First-principles data

regular Hf-O bond near the interface of the (100) face of orthorhombic HfO2 on amorphous SiO2, 0.6 Å into the orthorhombic HfO2 from interface 1, total charge 0, reaction: Hf-O + H2O → Hf-OH + H-O; HSE06 hybrid DFT (remark: one path at one site in one model; a route with other bond changes is lower; not checked against measurements); forward barrier: 0.99 eV; reverse barrier: 0.83 eV